Computed values

rhombohedral BiFeO<sub>3</sub> in R3c, rhombohedral by r2SCAN+U => density 8.30 g cm⁻³, energy relative to the most stable decomposition products 4 meV per atom [expt.: density 8.38 g/cm³ (bulk)]
Sr3FeSbO7 in I4mm by r2SCAN+U => density 5.58 g cm⁻³, energy relative to the most stable decomposition products 36 meV per atom
UMn<sub>2</sub>P<sub>2</sub> in Pnma, orthorhombic by DFT-PBE => density 8.88 g cm⁻³, energy relative to the most stable decomposition products 127 meV per atom, cohesive energy per atom 4.88 eV atom⁻¹, DOS at E<sub>F</sub> 1.25 per eV per atom
NaYSi2O4(OH)4 in P21 by r2SCAN+rVV10 => density 3.30 g cm⁻³, energy relative to the most stable decomposition products 1 meV per atom, cohesive energy per atom 5.36 eV atom⁻¹
NbCoP in Pnma, orthorhombic by DFT-r2SCAN => density 7.99 g cm⁻³, cohesive energy per atom 5.73 eV atom⁻¹, DOS at E<sub>F</sub> 0.44 per eV per atom
TiAuAl in P6<sub>3</sub>/mmc, hexagonal, spin-paired calculation by DFT-r2SCAN => density 9.28 g cm⁻³, cohesive energy per atom 4.44 eV atom⁻¹, DOS at E<sub>F</sub> 1.04 per eV per atom
NaYO2 in C2/c by DFT-r2SCAN => density 4.40 g cm⁻³, energy relative to the most stable decomposition products -124 meV per atom, cohesive energy per atom 5.77 eV atom⁻¹
CaSe<sub>2</sub> in Pa-3, cubic by DFT-PBE => density 3.80 g cm⁻³, energy relative to the most stable decomposition products 91 meV per atom, cohesive energy per atom 3.65 eV atom⁻¹
Na<sub>2</sub>SeO<sub>4</sub> in Fddd, orthorhombic by DFT-r2SCAN => density 3.26 g cm⁻³, energy relative to the most stable decomposition products -137 meV per atom, cohesive energy per atom 3.78 eV atom⁻¹ [expt.: density 3.213 g/cm³ (orthorhombic)]
CsMoO3 in P4mm by rev-vdW-DF2 => density 5.31 g cm⁻³, energy relative to the most stable decomposition products 203 meV per atom, DOS at E<sub>F</sub> 0.49 per eV per atom
Ta<sub>3</sub>W<sub>2</sub>C<sub>4</sub> in R-3m, rhombohedral, spin-paired calculation by DFT-r2SCAN => density 15.32 g cm⁻³, cohesive energy per atom 8.25 eV atom⁻¹, DOS at E<sub>F</sub> 0.325 per eV per atom
K<sub>2</sub>TaCl<sub>6</sub> in P2<sub>1</sub>/c, monoclinic by r2SCAN+rVV10 => density 3.29 g cm⁻³, energy relative to the most stable decomposition products 1 meV per atom, cohesive energy per atom 3.96 eV atom⁻¹ [expt.: K2TaCl6 (phase not stated): density 3.017 g/cm³]
FeSbS in Fdd2, orthorhombic, spin-paired calculation by DFT-PBE => density 6.92 g cm⁻³, cohesive energy per atom 3.89 eV atom⁻¹ [expt.: FeSbS (gudmundite, P21/c): density 6.72 g/cm³ (mineral, specific gravity)]
ZrSBr in Pmmn by DFT-r2SCAN => density 4.40 g cm⁻³, energy relative to the most stable decomposition products -3 meV per atom, cohesive energy per atom 5.09 eV atom⁻¹, DOS at E<sub>F</sub> 0.36 per eV per atom
CuO in P4<sub>2</sub>/mmc, tetragonal by DFT-r2SCAN => density 6.14 g cm⁻³, cohesive energy per atom 4.13 eV atom⁻¹ [expt.: CuO (C2/c): cohesive energy 3.86 eV per atom (298.15 K, atomisation enthalpy at 298 K); CuO (monoclinic, C2/c): density 6.4 g/cm³ (298 K)]
SrCr<sub>2</sub>Se<sub>4</sub> in Imma, orthorhombic by DFT-r2SCAN => density 5.02 g cm⁻³, energy relative to the most stable decomposition products 86 meV per atom, cohesive energy per atom 3.89 eV atom⁻¹